MgCdS2 [Pna21] by HSE06 hybrid DFT => volume per atom 24 Å^3/atom